tetragonal AgIn2AsS2 (I-4m2, #119) by r2SCAN+rVV10 -> rms thermal displacement of S atoms parallel to c at 298 K 0.122 Å, rms displacement of S perpendicular to c at 298 K 0.133 Å
monoclinic TlHg5Cl11 (C2/m, #12) by r2SCAN+rVV10 -> rms displacement u_rms of Cl along [100] at T = 298 K 0.178 Å, b-axis RMS displacement of Cl at 298 K 0.181 Å, rms thermal displacement of Cl atoms parallel to c at 298 K 0.159 Å
Co2FeF6 (P42/mnm) by r2SCAN+U -> rms thermal displacement of Co atoms parallel to c at 298 K 0.073 Å, rms displacement of Co perpendicular to c at 298 K 0.085 Å, rms thermal displacement of Fe atoms parallel to c at 298 K 0.074 Å, rms displacement of Fe perpendicular to c at 298 K 0.086 Å, rms thermal displacement of F atoms parallel to c at 298 K 0.091 Å, rms displacement of F perpendicular to c at 298 K 0.117 Å
orthorhombic SrCaZnAsP (Cmc21, #36) by r²SCAN -> rms displacement u_rms of Zn along [100] at T = 298 K 0.089 Å, b-axis RMS displacement of Zn at 298 K 0.107 Å, rms thermal displacement of Zn atoms parallel to c at 298 K 0.116 Å, rms displacement u_rms of As along [100] at T = 298 K 0.081 Å, b-axis RMS displacement of As at 298 K 0.085 Å, rms thermal displacement of As atoms parallel to c at 298 K 0.113 Å
monoclinic Mn2VSbO6 (P21/c, #14) by r2SCAN+U -> rms displacement u_rms of Sb along [100] at T = 298 K 0.054 Å, b-axis RMS displacement of Sb at 298 K 0.053 Å, rms thermal displacement of Sb atoms parallel to c at 298 K 0.055 Å, rms displacement u_rms of O along [100] at T = 298 K 0.079 Å, b-axis RMS displacement of O at 298 K 0.080 Å, rms thermal displacement of O atoms parallel to c at 298 K 0.082 Å
Ho2O2(SO4) (C2/c) by r²SCAN -> rms displacement u_rms of Ho along [100] at T = 298 K 0.075 Å, b-axis RMS displacement of Ho at 298 K 0.066 Å, rms thermal displacement of Ho atoms parallel to c at 298 K 0.067 Å, rms displacement u_rms of S along [100] at T = 298 K 0.073 Å, b-axis RMS displacement of S at 298 K 0.064 Å, rms thermal displacement of S atoms parallel to c at 298 K 0.068 Å
CaIrO3-type MgGeO3 by r²SCAN -> rms displacement u_rms of Mg along [100] at T = 298 K 0.074 Å, b-axis RMS displacement of Mg at 298 K 0.074 Å, rms thermal displacement of Mg atoms parallel to c at 298 K 0.157 Å, rms displacement u_rms of Ge along [100] at T = 298 K 0.054 Å, b-axis RMS displacement of Ge at 298 K 0.059 Å, rms thermal displacement of Ge atoms parallel to c at 298 K 0.056 Å
SrBiCuOSe2 (P21/m) by r²SCAN -> rms displacement u_rms of Sr along [100] at T = 298 K 0.101 Å, b-axis RMS displacement of Sr at 298 K 0.093 Å, rms thermal displacement of Sr atoms parallel to c at 298 K 0.109 Å, rms displacement u_rms of Bi along [100] at T = 298 K 0.115 Å, b-axis RMS displacement of Bi at 298 K 0.101 Å, rms thermal displacement of Bi atoms parallel to c at 298 K 0.109 Å
Ca2Al3O5(OH)3 (Cmce) by r²SCAN -> rms displacement u_rms of Ca along [100] at T = 298 K 0.082 Å, b-axis RMS displacement of Ca at 298 K 0.092 Å, rms thermal displacement of Ca atoms parallel to c at 298 K 0.098 Å, rms displacement u_rms of Al along [100] at T = 298 K 0.070 Å, b-axis RMS displacement of Al at 298 K 0.072 Å, rms thermal displacement of Al atoms parallel to c at 298 K 0.075 Å
monoclinic Ba3Sn2MoO9 (C2/m, #12) by r2SCAN+U -> rms displacement u_rms of Mo along [100] at T = 298 K 0.050 Å, b-axis RMS displacement of Mo at 298 K 0.051 Å, rms thermal displacement of Mo atoms parallel to c at 298 K 0.051 Å, rms displacement u_rms of O along [100] at T = 298 K 0.089 Å, b-axis RMS displacement of O at 298 K 0.088 Å, rms thermal displacement of O atoms parallel to c at 298 K 0.088 Å
triclinic Na2HPO4·H2O (P-1, #2) by r²SCAN -> rms displacement u_rms of P along [100] at T = 298 K 0.094 Å, b-axis RMS displacement of P at 298 K 0.096 Å, rms thermal displacement of P atoms parallel to c at 298 K 0.097 Å, rms displacement u_rms of O along [100] at T = 298 K 0.124 Å, b-axis RMS displacement of O at 298 K 0.122 Å, rms thermal displacement of O atoms parallel to c at 298 K 0.127 Å
CaZnGeO4 (Cmcm) by r²SCAN -> rms displacement u_rms of Ge along [100] at T = 298 K 0.072 Å, b-axis RMS displacement of Ge at 298 K 0.069 Å, rms thermal displacement of Ge atoms parallel to c at 298 K 0.076 Å, rms displacement u_rms of O along [100] at T = 298 K 0.097 Å, b-axis RMS displacement of O at 298 K 0.084 Å, rms thermal displacement of O atoms parallel to c at 298 K 0.087 Å